Calculations on a Zn atom (bonded to 4 O; 3.53 Å from the defect) at interstitial H (charge -1; as H on metal; nearest metals Ga at 1.5 Å, Ga at 2.6 Å, Zn at 2.9 Å, Zn at 3.0 Å and Ga at 3.1 Å) in gallium zinc oxide (amorphous, 1 Ga per 2 Zn) with r2SCAN (remark: such values missed their lab check; a learned potential made the glass; usually not the lowest form at this charge; includes a lasting rearrangement of the glass) yield a quadrupole coupling C_Q of ⁶⁷Zn of 15.5 MHz and a field-gradient asymmetry η of 0.36.
With r2SCAN on PBEsol geometries, we obtain for random substitution of copper by magnesium in Cu (space group Fm-3m, no. 225) (c = 25.0/100 per lattice site) (remark: the lattice partly rebuilt itself on relaxing; a cell changed shape, which a film might not allow) a density of states at the Fermi level of 0.30 states/(eV atom).
Calculations on As at the Ga site near the In0.5Ga0.5As(110) interface with Al2O3 on top (depth 9.1 Å in In0.5Ga0.5As from interface 2, the lower (110) In0.5Ga0.5As face in contact with Al2O3, bonded to 4 As) with r2SCAN (remark: one site in one model; one charge is only metastable; the same calculation in HSE06 missed its lab check) yield a transition level above valence band of In0.5Ga0.5As (+2/+1) of -0.07 eV and a transition level above valence band of In0.5Ga0.5As (+1/0) of 0.30 eV.
Calculations on tetragonal P42/nmc HfO2 with Na substituting 6.25% of the cation sites and charge-compensating vacancies on 4.69% of the O sites (fully relaxed Hf30Na2O61 supercell, one special quasi-random structure) with r2SCAN+rVV10 (remark: not checked against measurements; the tetragonal cell is distorted, and is tetragonal only on average) yield a mean optical permittivity of 4.56.